DFT results

Task: estimate the r2SCAN+rVV10 result for Br6 Rb1 Sb1 [C2/c, no. 15].
Answer: highest vibration at Γ, without the longitudinal shift 240 cm⁻¹, strongest Raman line between 120 and 400 cm⁻¹ 185 cm⁻¹, scattering efficiency of the strongest Raman line between 120 and 400 cm⁻¹ 10628.9 10⁻⁹ per cm and steradian, scattering efficiency of all the Raman lines between 120 and 400 cm⁻¹, longitudinal ones aside 12311.0 10⁻⁹ per cm and steradian and share of the strongest Raman line between 120 and 400 cm⁻¹ in the spectrum's area 67 %

Task: estimate the isotropic Eliashberg theory in PBEsol result for Ba1 Ga2 Ge2 [I4/mmm, no. 139].
Answer: superconducting temperature by isotropic Eliashberg theory 0.8 K

Q: What does HSE06 give for (HF)4(NF3) [P1]?
A: The calculated least direct gap is 9.06 eV.

Task: estimate the PBEsol result for Ir2 Si2 Sr1 [I4/mmm, no. 139].
Answer: logarithmic mean energy of the phonons that couple 20.3 meV and product of λ and the phonons' mean square energy 167 meV²

Q: What does PBEsol give for molybdenum monophosphide (MoP) [P6_3/mmc, no. 194]?
A: The density is 7.46 g/cm³ and the states at Fermi level is 0.43 per eV per atom.
In experiments on MoP (hexagonal, P-6m2), the density is 7.34 g/cm³ (298 K).

Task: estimate the r2SCAN result for H6 K2 Ti1 [Fm-3m, no. 225].
Answer: calculated height of the onset of absorption above the band gap 0.12 eV

Q: What does r2SCAN+rVV10 give for Ag2 Sn2 Sr1 Te4 [R-3m, no. 166]?
A: The volume is 30.6 Å³ per atom.

Q: What does r2SCAN+rVV10 give for O6 Rb1 Te2 Tl3 [P6_3/m, no. 176]?
A: The volume is 19.7 Å³ per atom.

Task: estimate the the Bethe-Salpeter equation (on r2SCAN's bands) result for AgSc(SO4)2 [C2/m].
Answer: binding energy of the lowest singlet exciton by the Bethe-Salpeter equation 1.500 eV and height of the lowest singlet exciton above the lowest triplet 529.9 meV

Q: What does PBEsol, from the optical spectrum give for Ba1 Tl5 [P6/mmm, no. 191] (wavelength: 250, thickness: 10)?
A: The plasma energy of the free electrons is 5.96 eV.

Task: estimate the r2SCAN, on the structure from HSE06 result for magnesite (magnesium carbonate) [R-3c, no. 167].
Answer: electronic permittivity in r2SCAN 2.65

Task: estimate the r2SCAN+rVV10 result for K2NiPt2Te4 [Fmmm].
Answer: hole mass in the heaviest direction 4.52 mₑ, holes' distance to the next band at their edge 0.54 eV, electrons' least distance to the next band, among the states near their edge 0.27 eV, holes' least distance to the next band, among the states near their edge 0.41 eV and mean mass of the heavier carrier 0.63 mₑ